Calculated properties

According to DD-PBE0 on HSE06 geometries, Sn on Hf's site next to W on Hf's site in monoclinic HfO2 [P21/c] (charge 0, spin 1, about C1 symmetry) has a net spin on all the Hf atoms of 0.06 electrons, a net spin on all the O atoms of 0.43 electrons, a net spin on all the Sn atoms of 0.01 electrons and a net spin on all the W atoms of 1.50 electrons.
At the r2SCAN on HSE06 geometries level, Si on Hf's site next to Y on Hf's site in HfSiO4 [I41/amd] (charge -2, spin 1/2, about C1 symmetry) shows a net spin on all the Hf atoms of 0.01 electrons, a net spin on all the O atoms of 0.34 electrons, a net spin on all the Si atoms of 0.65 electrons and a net spin on all the Y atoms of 0.00 electrons.
According to PBEsol on HSE06 geometries, the Hf–Hf complex (Hf_La–Hf_La) in A-type lanthana (defect charge +1, electron spin 1/2, point symmetry ~C1) (remark: this charge is never the stable one) has a net spin on all the Hf atoms of 0.12 electrons, a net spin on all the La atoms of 0.46 electrons and a net spin on all the O atoms of 0.43 electrons.
According to r2SCAN on HSE06 geometries, the Sr–Ti complex (Sr_Hf–Ti_Hf) in HZO [Pc] (polar orthorhombic polymorph, (001) planes occupied alternately by hafnium and zirconium, defect with net charge -1, electron spin 1/2 and symmetry close to C1) (remark: this charge is never the stable one) has a net spin on all the Hf atoms of -0.02 electrons, a net spin on all the O atoms of 1.00 electrons, a net spin on all the Sr atoms of 0.02 electrons, a net spin on all the Ti atoms of 0.00 electrons and a net spin on all the Zr atoms of -0.01 electrons.